Relaxed structures from a DFT study of the aqueous half-reaction [Cu(C8H4O4)(H2O)4] + e⁻ ⇌ [Cu(C8H4O4)(H2O)2]⁻ + 2 H2O; ligand, in any protonation state: phthalate

They can include metastable forms and fragments. Learned potentials proposed many of the starting structures.

A dissolved species (8 C, 1 Cu, 10 H and 7 O atoms, charge -1, singlet), relaxed in B3LYP-D4 in a continuum of water:
26
pbc="F F F"
Cu 1.726 -0.266 -0.633
O 0.471 -2.087 2.102
C -0.392 -2.184 1.173
O -0.74 -3.258 0.626
C -1.069 -0.905 0.717
C -1.545 -0.002 1.678
C -2.231 1.154 1.298
C -2.449 1.419 -0.058
C -1.972 0.529 -1.026
C -1.272 -0.625 -0.65
C -0.656 -1.481 -1.736
O 0.622 -1.528 -1.759
O -1.396 -2.048 -2.566
H -1.385 -0.219 2.736
H -2.601 1.845 2.059
H -2.987 2.32 -0.365
H -2.122 0.743 -2.087
O 2.16 -0.163 1.449
O 1.062 1.895 -0.858
O 3.786 -0.097 -1.459
H 3.791 0.16 -2.394
H 1.521 -0.832 1.83
H 1.397 2.442 -0.13
H 0.097 1.9 -0.741
H 4.304 0.593 -1.015
H 1.88 0.693 1.808

A dissolved species (8 C, 1 Cu, 8 H and 6 O atoms, charge -1, singlet), relaxed in B3LYP-D4 in a continuum of water:
23
pbc="F F F"
Cu -1.324 -0.568 2.703
O -0.766 0.426 1.168
C -1.205 0.185 -0.014
O -2.292 -0.368 -0.274
C -0.31 0.643 -1.136
C -0.858 1.374 -2.199
C -0.043 1.849 -3.23
C 1.33 1.586 -3.207
C 1.883 0.854 -2.153
C 1.074 0.371 -1.115
C 1.696 -0.487 -0.029
O 2.682 -0.024 0.597
O 1.187 -1.636 0.151
H -1.93 1.584 -2.205
H -0.481 2.425 -4.049
H 1.972 1.949 -4.013
H 2.954 0.638 -2.141
O 0.342 -2.178 2.646
O -2.203 -1.261 4.33
H 0.72 -2.044 1.736
H -1.592 -1.6 5.006
H -2.795 -0.649 4.797
H -0.04 -3.069 2.634

A dissolved species (8 C, 1 Cu, 6 H and 5 O atoms, charge -1, singlet), relaxed in B3LYP-D4 in a continuum of water:
20
pbc="F F F"
Cu -2.393 -0.577 0.046
O -1.931 -0.369 1.865
C -0.721 -0.054 2.196
O -0.393 0.226 3.359
C 0.333 -0.126 1.113
C 1.351 -1.076 1.278
C 2.305 -1.282 0.279
C 2.25 -0.533 -0.899
C 1.244 0.42 -1.069
C 0.285 0.645 -0.071
C -0.72 1.768 -0.273
O -1.218 1.901 -1.437
O -0.977 2.505 0.709
H 1.379 -1.674 2.192
H 3.087 -2.032 0.421
H 2.994 -0.686 -1.685
H 1.207 1.019 -1.981
O -2.554 -0.361 -1.868
H -2.073 0.512 -1.968
H -3.455 -0.226 -2.206

A dissolved species (8 C, 1 Cu, 6 H and 5 O atoms, charge -1, singlet), relaxed in B3LYP-D4 in a continuum of water:
20
pbc="F F F"
Cu -0.444 -1.856 3.517
O 2.98 1.043 -1.953
C 2.275 0.313 -1.261
O 2.817 -0.706 -0.635
C 0.783 0.56 -1.162
C 0.284 1.387 -2.184
C -1.062 1.737 -2.266
C -1.95 1.277 -1.294
C -1.475 0.474 -0.259
C -0.126 0.087 -0.17
C 0.201 -0.818 0.996
O -0.598 -0.77 1.984
O 1.19 -1.598 0.96
H 0.982 1.756 -2.934
H -1.41 2.369 -3.085
H -3.008 1.542 -1.335
H -2.166 0.119 0.505
O -0.302 -2.906 5.024
H -1.109 -2.829 5.554
H 2.141 -1.181 -0.002

A dissolved species with 12 outer waters (8 C, 1 Cu, 34 H and 19 O atoms, charge -1, singlet), relaxed in B3LYP-D4 in a continuum of water:
62
pbc="F F F"
Cu 0.756 1.301 -0.324
O -0.264 -1.235 2.118
C -1.2 -1.177 1.275
O -1.539 -2.138 0.519
C -1.989 0.104 1.17
C -2.43 0.734 2.34
C -3.21 1.891 2.275
C -3.555 2.43 1.032
C -3.114 1.812 -0.143
C -2.323 0.659 -0.082
C -1.74 0.112 -1.359
O -0.468 0.108 -1.438
O -2.502 -0.266 -2.281
H -2.171 0.301 3.309
H -3.552 2.37 3.195
H -4.164 3.335 0.974
H -3.362 2.241 -1.116
O 1.304 0.9 1.787
O 0.048 3.317 0.06
O 2.798 1.206 -1.028
H 2.87 0.915 -1.973
H 0.66 0.242 2.145
H 0.531 3.566 0.886
H -0.889 3.276 0.307
H 3.171 0.475 -0.482
H 1.249 1.735 2.29
O 5.537 1.149 1.808
H 5.612 1.145 2.774
H 4.905 0.422 1.6
O 3.893 3.142 0.715
H 3.511 2.598 -0.007
H 4.508 2.519 1.168
O 1.685 3.618 2.214
H 1.783 4.388 2.793
H 2.551 3.511 1.734
O 3.49 -0.51 1.025
H 2.776 0.04 1.429
H 3.084 -1.411 1.014
O -1.609 -1.451 -4.591
H -1.704 -0.81 -5.311
H -1.937 -0.981 -3.784
O 0.444 -3.311 -1.156
H -0.296 -2.888 -0.671
H 0.618 -2.716 -1.918
O -4.232 -2.654 0.417
H -4.301 -3.588 0.168
H -3.263 -2.462 0.411
O 0.813 -1.408 -3.206
H 0.346 -0.805 -2.566
H 0.125 -1.542 -3.894
O 1.907 -2.772 1.164
H 1.539 -3.009 0.282
H 1.16 -2.288 1.585
O 2.839 0.364 -3.614
H 2.136 -0.334 -3.572
H 3.652 -0.107 -3.853
O -5.119 -0.904 -1.59
H -4.902 -1.544 -0.877
H -4.23 -0.6 -1.882
O -1.014 -4.617 1.686
H -0.051 -4.661 1.778
H -1.171 -3.738 1.27

A dissolved species with 12 outer waters (8 C, 1 Cu, 32 H and 18 O atoms, charge -1, singlet), relaxed in B3LYP-D4 in a continuum of water:
59
pbc="F F F"
Cu -0.742 0.393 1.485
O -0.206 1.345 -0.083
C -0.647 1.173 -1.268
O -1.765 0.675 -1.543
C 0.249 1.629 -2.382
C -0.317 2.29 -3.481
C 0.491 2.781 -4.508
C 1.876 2.608 -4.445
C 2.448 1.944 -3.356
C 1.645 1.443 -2.324
C 2.311 0.653 -1.221
O 3.153 1.236 -0.495
O 2.004 -0.578 -1.13
H -1.398 2.437 -3.515
H 0.038 3.303 -5.355
H 2.515 2.988 -5.245
H 3.53 1.795 -3.313
O 0.687 -1.444 1.121
O -1.436 -0.291 3.172
H 1.208 -1.135 0.345
H -0.714 -0.353 3.861
H -2.175 0.254 3.569
H 0.15 -2.193 0.773
O -3.795 -0.2 0.08
H -3.458 -0.957 0.616
H -3.024 0.106 -0.454
O -1.824 -0.867 -3.777
H -1.901 -0.236 -3.018
H -2.63 -1.403 -3.74
O 0.606 -0.349 4.898
H 0.528 -0.99 5.621
H 1.359 -0.677 4.336
O 1.617 3.393 0.543
H 0.868 2.788 0.359
H 2.37 2.861 0.217
O -0.874 -3.313 -0.177
H -0.525 -2.958 -1.042
H -0.617 -4.247 -0.147
O 2.445 -1.343 3.187
H 1.79 -1.499 2.464
H 3.161 -0.844 2.73
O -4.46 1.859 1.688
H -5.422 1.959 1.637
H -4.242 1.094 1.087
O 3.88 -2.409 -0.242
H 3.2 -1.774 -0.571
H 3.371 -3.084 0.232
O 4.385 -0.217 1.503
H 4.416 -1.074 1.028
H 3.925 0.361 0.845
O 0.204 -2.228 -2.395
H 0.806 -1.533 -2.036
H -0.476 -1.755 -2.926
O -2.781 -2.291 1.612
H -2.116 -2.672 0.999
H -2.267 -1.756 2.249
O -3.441 1.192 4.099
H -4.092 0.663 4.584
H -3.89 1.447 3.249
